Calculated properties

With r2SCAN+rVV10 with HSE06 band edges, we obtain for WS2 on Mo0.25W0.75Se2 (remark: this method failed a lab check: barrier for holes) a band offset VBM(Mo$_{0.25}$W$_{0.75}$Se$_2$) − VBM(WS$_2$) of 0.494 eV.
Calculations on InOCl on GeI2 with r2SCAN+rVV10 with HSE06 band edges (remark: this method failed a lab check: barrier for holes) yield a band offset VBM(GeI$_2$) − VBM(InOCl) of 2.48 eV.
With r2SCAN+rVV10 with HSE06 band edges, we obtain for a PbI$_2$/MoSeTe van der Waals heterostructure (remark: this method failed a lab check: barrier for holes) a band offset VBM(MoSeTe) − VBM(PbI$_2$) of 1.80 eV.
With r2SCAN+rVV10 with HSE06 band edges, we obtain for a WTeS/ZrS$_2$ van der Waals heterostructure (remark: this method failed a lab check: barrier for holes) a band offset VBM(ZrS$_2$) − VBM(WTeS) of -0.930 eV.
Calculations on a LaOCl/WTe$_2$ van der Waals heterostructure with r2SCAN+rVV10 with HSE06 band edges (remark: this method failed a lab check: barrier for holes) yield a band offset VBM(WTe$_2$) − VBM(LaOCl) of 3.37 eV.
Calculations on CdBr2 on MoSi2N4 with r2SCAN+rVV10 with HSE06 band edges (remark: this method failed a lab check: barrier for holes) yield a band offset VBM(MoSi$_2$N$_4$) − VBM(CdBr$_2$) of 1.96 eV.
Calculations on a SnS$_2$/MoS$_2$ van der Waals heterostructure with r2SCAN+rVV10 with HSE06 band edges (remark: this method failed a lab check: barrier for holes) yield a band offset VBM(MoS$_2$) − VBM(SnS$_2$) of 1.14 eV.
Calculations on a W$_{0.5}$Mo$_{0.5}$S$_2$/MgAl$_2$S$_4$ van der Waals heterostructure with r2SCAN+rVV10 with HSE06 band edges (remark: this method failed a lab check: barrier for holes) yield a band offset VBM(MgAl$_2$S$_4$) − VBM(Mo$_{0.5}$W$_{0.5}$S$_2$) of 0.0875 eV.